First-principles data

With PBEsol ΔSCF on r2SCAN+rVV10 geometries, we obtain for a surface O atom (bonded to 2 Hf, and to Hf of the adsorbate; 0.2 Å below the adsorbate-free surface's top heavy atom) beside intact adsorbed Hf(NMe2)4 on fluorinated (001)-oriented m-HfO2 slab with 7.6 bridge-bonded F atoms per nm² (surface coverage 0.95 nm⁻²) (remark: its lab check passed, but had no case like this; one of several forms of this termination; the surface is metastable, as it has a lower form) an O 1s core ionization energy (relative to the vacuum level of the surface with no adsorbate, calibrated using one experimental peak) of 536.26 eV and an O 1s CLS relative to the substrate component of -0.26 eV.

Calculations on the band of the rock of CH3 bonded to Si (mixed with the motion of the slab's own bonds; the highest in wavenumber of 3 such; 4 modes per cell) at the reacting site before the step O-H* + HfCl4 → O-HfCl3* + HCl on α-cristobalite SiO2(101) with 2.4 trimethylsilyl-capped oxygen atoms and 2.4 OH groups per nm² (1.6 nm² supercell) with PBEsol (remark: not checked against measurements; one of several forms of this termination; less sure, as it couples to atoms that were held; rough, from few k-points) yield an IR intensity per cell summed over both in-plane directions of 330 km/mol.